According to r2SCAN+rVV10, the Pd_P defect (site 1 of 4) in beta-zinc diphosphide in P21/c (site fraction 1/32) has a substitution energy of 1.7 eV.
According to r2SCAN+rVV10, the Pd_Sb defect (site 2 of 2) in hexagonal GST-147 in P-3m1 (site fraction 1/16) has a substitution energy of 0.3 eV.
According to vdW-DF-cx, W substituting for Y in YVO4 in I41/amd (1 in 6) (remark: doubtful: it includes the strain energy of another functional's geometry) has a substitution energy of 8.3 eV.
According to r2SCAN+rVV10, the C_N defect in H4MnAs3NS6 in R3 (site fraction 1/4) (remark: doubtful: it includes the strain energy of another functional's geometry) has a substitution energy of 2.1 eV.
According to DFT-HSE06, the Sc_Ca defect in Sr2CaAu2 in P4/mbm (site fraction 1/6) (remark: doubtful: it includes the strain energy of another functional's geometry) has a substitution energy of 0.6 eV.
At the rev-vdW-DF2 level, Sn substituting for In in SrNi4In2 in I4/mcm (1 in 8) (remark: doubtful: it includes the strain energy of another functional's geometry) shows a substitution energy of 0.0 eV.
At the DFT-PBEsol level, the Ge_Mn defect (5-fold site) in manganese(II) nitride (Mn3N2) in P4/mmm (site fraction 1/24) (remark: doubtful: this method may have relaxed the cell to another structure than the given one) shows a substitution energy of 2.4 eV.
According to MACE-MPA-0 (machine-learned potential), the Se_As defect in BaGe2As2 in P42mc (site fraction 1/16) has a substitution energy of -0.8 eV.
At the MACE-MPA-0 (machine-learned potential) level, Ag substituting for Au (next to 12 Pd) in Pd8Au3 in C2/m (1 in 9) shows a substitution energy of 0.1 eV.
At the MACE-MPA-0 (machine-learned potential) level, the P_S defect (site 4 of 6) in cadmium sulfide (CdS) in Cm (site fraction 1/24) shows a substitution energy of 1.4 eV.
At the MACE-MPA-0 (machine-learned potential) level, the W_Cr defect in CrAl3 in I4/mmm (site fraction 1/8) shows a substitution energy of -0.1 eV.
According to MACE-MPA-0 (machine-learned potential), the Cr_Ge defect (site 1 of 3) in IrGe4 in P3121 (site fraction 1/24) has a substitution energy of 0.6 eV.
According to rVV10, a Br substitutional on As in zinc-blende gallium(III) arsenide (1 in 27) (remark: doubtful) has a substitution energy of 0.4 eV.
According to DFT-HSE06, the S_P defect (next to 2 Ga and 2 In) in ordered In0.5Ga0.5P0.5As0.5 in Pmm2 (site fraction 1/8) (remark: doubtful: it includes the strain energy of another functional's geometry) has a substitution energy of 0.6 eV.
At the r2SCAN-L level, the Hf_Ta defect in ScTa2Al4 in I4/mmm (site fraction 1/8) (remark: doubtful: it includes the strain energy of another functional's geometry) shows a substitution energy of 0.2 eV.
According to MACE-MPA-0 (machine-learned potential), the Zn_In defect (site 8 of 8) in Mg2In4Ga in P1 (site fraction 1/16) has a substitution energy of 0.2 eV.
According to r2SCAN+rVV10, the Sb_Mo defect in molybdenum diphosphide (MoP2) in Cmc21 (site fraction 1/12) has a substitution energy of 5.3 eV.
According to r2SCAN+rVV10, the Fe_In defect (next to 2 N and 2 P) in In3NP2 in I-4m2 (site fraction 1/15) has a substitution energy of 0.9 eV.
According to r2SCAN+rVV10, the Se_Hg defect in Cu2HgSnTe4 in I-42m (site fraction 1/4) has a substitution energy of 1.5 eV.
At the PET-OMAD-S (machine-learned potential) level, the B_C defect in Ge5Si2C in Cmm2 (site fraction 1/4) shows a substitution energy of -1.2 eV.
According to r2SCAN+SOC, Ru substituting for Ir in SrLaIr2Ga2 in P-3m1 (1 in 8) (remark: doubtful: it includes the strain energy of another functional's geometry) has a substitution energy of 1.1 eV.
According to DFT-PBEsol, the Au_Si defect (10-fold site) in pentatantalum trisilicide (Ta5Si3) in Fmmm (site fraction 1/12) has a substitution energy of 1.2 eV.
According to PET-OMat-S (machine-learned potential), the Ga_Sn defect (site 1 of 3) in Sn3Sb4 in C2/m (site fraction 1/18) has a substitution energy of 0.1 eV.
At the DFT-HSE06 level, the As_N defect (next to 2 Ga and 2 In) in ordered In0.2Ga0.8N in Imm2 (site fraction 1/15) (remark: doubtful: it includes the strain energy of another functional's geometry) shows a substitution energy of 2.5 eV.